| compound | space group | system | theory | remark | result |
|---|---|---|---|---|---|
| 3C-silicon carbide | - | substitutional Ni on the Si site (NiSi), q = -1, S = 3/2, without phonon–carrier scattering, n_def = 1×10²⁰ cm⁻³ | HSE06 (partly with r2SCAN force constants) + T-matrix and Boltzmann transport | the same calculation in r2SCAN missed its lab check on dopants that give free carriers; the defect's scattering is probably a little low; leaves out scattering by the defect's spin or reorientation; may not be converged in the phonon mesh; from a small supercell, whose images affect the defect strongly | phonon thermal conductivity at room temperature with mean free paths limited to 20 nm by boundary scattering 30.8 W m⁻¹ K⁻¹; phonon thermal conductivity at room temperature with mean free paths limited to 100 nm by boundary scattering 68.6 W m⁻¹ K⁻¹; phonon thermal conductivity at room temperature with mean free paths limited to 1000 nm by boundary scattering 124 W m⁻¹ K⁻¹ |
| wurtzite AlN | P63mc | interstitial Zn, charge +2, no free-carrier scattering, averaged over directions | HSE06 (partly with r2SCAN force constants) + T-matrix and Boltzmann transport | the same calculation in r2SCAN missed its lab check on dopants that give free carriers; the defect's scattering is probably a little low | lattice thermal conductivity at room temperature for a defect concentration of 1 × 10¹⁷ cm⁻³ 339 W m⁻¹ K⁻¹; lattice thermal conductivity (LTC) with 1 × 10^18 defects/cm^3 at room temperature 326 W m⁻¹ K⁻¹; phononic thermal conductivity at room temperature with 1 × 10¹⁹ defects per cubic centimetre 259 W m⁻¹ K⁻¹; lattice contribution to the thermal conductivity at room temperature with 1 × 10²⁰ defects per cm³ 120 W m⁻¹ K⁻¹; lattice thermal conductivity at room temperature for a defect concentration of 1 × 10²¹ cm⁻³ 38.4 W m⁻¹ K⁻¹ |